Simulation summary

crystal, system, functional, d_av(Ta–O_ligand) [Å], average Ta–OH bond length [Å], average Ta–OH₂ bond length [Å], number of solute–outer water hydrogen bonds with the solute as donor, number of hydrogen bonds accepted from outer-sphere water molecules
[Ta(SO3)(OH)3(H2O)] in water, "octahedral, singlet, ligand bound by 2 O; ligand, in any protonation state: sulfite", B3LYP-D4/C-PCM with 12 explicit outer waters, 2.117, 1.895, 2.254, 5, 5